Simulation summary

Compound; Symmetry; Theory; Calculated band gap [eV]
Nb₂Pb₂BaO₈; R3m; DFT-LDA; 3.57